Computed values

Formula	Space group	Case	lab value	Functional	Result
Cs₂Mg₂O₁₂S₃	No. 198	-	-	r2SCAN	atomic volume 13.8 Å^3/atom
PS₄Zr₃	No. 166	-	-	r2SCAN	ΔH_f -1.72 eV/atom
InNi₂Sb	No. 187	-	-	r2SCAN	bulk modulus B 121 GPa
Ba₃Ge₄Se	No. 140	-	-	r2SCAN	ΔH_f -1.09 eV/atom
Hf₄Pd₇Zn₄	No. 215	compare: mixture	-	PBEsol	volume V from the PBE functional revised for solids (PBEsol) 16.37 Å^3/atom; PBEsol formation energy -0.585 eV/atom
AlV3O9	C2/c	-	-	HSE06	theoretical smallest valence-to-conduction band separation at the same k-point 3.90 eV
CdF₆H₄N₂Zn₃	No. 31	-	-	HSE06	theoretical band gap including spin-orbit coupling 4.69 eV; volumetric mass density 3.77 g/cm^3; E_hull (compound itself excluded from the hull) 21 meV per atom
PbS₁₂Zn₁₁	No. 5	-	-	r2SCAN+rVV10	atomic volume 19.9 Å^3/atom
RbIn3Mo12Se5S7	Pm	-	-	r2SCAN+rVV10	volumetric mass density 6.11 g/cm^3; E_hull (compound itself excluded from the hull) 36 meV per atom; E_coh per atom 4.78 eV/atom
lead(II) tungstate	No. 11	-	PbWO4 (scheelite, I41/a): band gap = 3.9 eV	HSE06	theoretical band gap 5.12 eV
GaLiO₄Zn₂	No. 31	(230) surface plane	-	r2SCAN	surface energy σ 1.09 J/m2
trirutile-type nickel(II) antimonate	-	(110) surface plane	-	r2SCAN+U	surface energy σ 1.39 J/m2
TiNi2Cu	I4/mmm	(112) surface, no spin	-	r2SCAN	work function 4.67 eV
CaAlCrO4	P21/m	-	-	r2SCAN	ΔH_f -3.01 eV/atom
chalcopyrite zinc germanium dinitride	-	(102) surface plane	-	r2SCAN	surface energy σ 2.03 J/m2
CSbTh₂	No. 166	-	-	r2SCAN+rVV10	ΔH_f -0.72 eV/atom
CuFe₂HfInSb₂Ta₂	No. 44	(100) surface plane, without spin polarization	-	r2SCAN	surface energy σ 2.03 J/m2
Ba₂Hf₆N₉	No. 162	-	-	r2SCAN	modulus of elasticity in shear 93 GPa; Young's modulus 233 GPa
Li6Pb2O7	P-1	-	-	r2SCAN	modulus of elasticity in shear 30 GPa; Young's modulus 77 GPa
CuLaNi₂O₁₂Sr₂Te₂	No. 4	-	-	r2SCAN+U	atomic volume 12.7 Å^3/atom
B₅Ni₆	No. 15	-	-	r2SCAN	ΔH_f -0.26 eV/atom
Au₂Ba₂Pt	No. 12	-	-	r2SCAN	atomic volume 28.6 Å^3/atom
WO2	I4/m	-	-	r2SCAN	modulus of elasticity in shear 66 GPa; Young's modulus 174 GPa
Ba₂CaI₂O₂	No. 139	-	-	r2SCAN	volumetric mass density 5.10 g/cm^3; E_hull (compound itself excluded from the hull) 84 meV per atom; E_coh per atom 4.66 eV/atom